PBEsol ΔSCF on r2SCAN+rVV10 geometries predicts that a surface Hf atom (bonded to 6 O, and to Cl of the adsorbate; 1.3 Å below the adsorbate-free surface's top heavy atom) beside reacted GeCl4 (split into Cl3Ge (on O) and Cl (on Hf)) on amorphous HfO2 bearing 6.7 OH groups per square nanometer (coverage 0.84 per nm²) (remark: its lab check passed, but had no case like this; one small patch, and a learned potential made the glass; other products may be lower; less sure for a transition metal in a compound) has a core-level Hf 4f7/2 binding-energy shift (relative to the substrate's own line) of 0.80 eV.